Calculated properties

In4AlN5 [I-4m2]
functional: hybrid DFT (HSE06)
electron effective mass m*: 0.11 m_0

2H-YCuO2 [P63/mmc]
functional: hybrid DFT (HSE06)
volume: 15.3 Å3/atom

monoclinic CaSrAu₄ [C2/m]
functional: BEEF-vdW
density of electronic states g(E) within roughly 0.4 eV on either side of the Fermi level: 0.335 states/eV per atom

NbRh2Sn [I4/mmm]
functional: DFT (r2SCAN)
a-axis length: 4.094 Å
cell length c: 7.688 Å
mass per unit volume: 10.76 g/cm^3
mean nearest-neighbor separation: 2.808 Å
mean separation ⟨d⟩ between niobium and its 12 closest neighbors: 2.837 Å

tetragonal Ti₂ZrNi₄Sb₄ [I4̄2m]
functional: DFT (r2SCAN)
E_form: -0.66 eV per atom

monoclinic K₂Al₂P₂S [C2/m]
functional: DFT (r2SCAN)
E_form: -0.98 eV per atom

trigonal Ga₂B₆N₅P₃ [P3m1]
functional: M06
theoretical minimum direct band gap: 2.129 eV

NaKS [P4/nmm]
functional: mBEEF
theoretical minimum direct band gap: 2.740 eV

hexagonal ZrZnSi [P6̄m2]
functional: HISS
theoretical Eg: 0.00 eV

SrThCl6 [R-3]
functional: DFT (PBEsol)
remark: without LO-TO splitting
highest-frequency Γ mode without LO–TO splitting: 302 cm⁻¹

MgZnSSe [R3m]
functional: hybrid DFT (HSE06)
theoretical minimum direct band gap: 3.046 eV

hexagonal ZrTe [P6̄m2], ε_biax = +1.6% in the (101̄0) plane
functional: DFT (r2SCAN)
lowest zone-center optical phonon frequency (negative if imaginary): 185.4 cm⁻¹

MgCdO2 [R-3m]
functional: DFT (r2SCAN)
theoretical minimum direct band gap: 2.508 eV

Ni3S [Cmcm]
functional: DFT (PBEsol)
elastic Debye temperature θD: 418.6 K

SrCaPt3Zn [R3m], at 5 GPa
functional: hybrid DFT (HSE06)
volume: 18.5 Å3/atom

monoclinic MgAsPN₄ [Cc]
functional: DFT (r2SCAN)
mass per unit volume: 3.543 g/cm^3
mean nearest-neighbor separation: 1.729 Å
a-axis length: 7.112 Å
lattice parameter b: 12.59 Å
cell length c: 5.217 Å
β (conventional cell): 131.7 deg

PbSnSSe [R3m], +2.4% biaxial strain in the (0001) plane
functional: hybrid DFT (HSE06)
energy difference ΔE with respect to the unstrained lattice: 6.657 meV atom⁻¹
mean in-plane stress (negative in compression): 1.808 GPa

InGa4P3As2 [R3m], at 1.5 GPa
functional: GFN1-xTB (tight binding)
volume: 22.9 Å3/atom

Sc2SbTe [P4/mmm]
functional: DFT (PBEsol)
room-temperature resistivity: 25.2 μΩ-cm

orthorhombic GaAl₄N₅ [Imm2]
functional: DFT (r2SCAN)
remark: doubtful
hole eff. mass (directional harmonic avg.): 0.894 m_0

triclinic Sr₄PtPd [P1̄]
functional: hybrid DFT (HSE06)
theoretical Eg: 0.00 eV

tetragonal NiZn₂Si [I4̄m2]
functional: PET-OMat-S (machine-learned potential)
C44: 7.23 GPa
Voigt-Reuss-Hill Poisson ratio ν_VRH: 0.420

trigonal LiRuF₆ [P312], ε_biax = +1% in the (112̄0) plane
functional: hybrid DFT (HSE06)
remark: without LO-TO splitting
highest-frequency Γ mode without LO–TO splitting: 673 cm⁻¹

Ac2SeSBr2 [P-4m2], +1.5% biaxial strain in the (001) plane, other dimensions held
functional: r2SCAN+D3(BJ)
energy difference ΔE with respect to the unstrained lattice: 5.530 meV atom⁻¹
mean in-plane stress (negative in compression): 1.767 GPa

orthorhombic In₆PSb₅ [Pmm2]
functional: DFT-LDA
theoretical Eg: 0.00 eV

CdHgTeSe [Cm]
functional: hybrid DFT (HSE06)
electron effective mass m*: 0.05 m_0

monoclinic CaGe₄O₉ [C2], ε_biax = +0.5% in the (010) plane
functional: rigid-ion Morse (force field)
energy difference ΔE with respect to the unstrained lattice: 0.456 meV atom⁻¹
mean in-plane stress (negative in compression): 1.151 GPa

hexagonal Nd₂AuZnSi₂ [P6̄m2], at 2 GPa
functional: DFT (r2SCAN)
volume: 22.0 Å3/atom

orthorhombic CoSi [Pnma], uniaxially strained by +0.5% along [010]
functional: SevenNet-0 (machine-learned potential)
volume: 11.8 Å3/atom

monoclinic AgZnScSe₃ [Cm], in the AgZnGaSe₃ lattice
functional: vdW-DF-cx
theoretical minimum direct band gap: 1.312 eV

rhombohedral PbCrF₆ [R3̄]
functional: DFT (PBEsol)
elastic Debye temperature θD: 186.6 K

hexagonal CaAuB [P6̄m2]
functional: DFT (PBEsol)
volume: 17.7 Å3/atom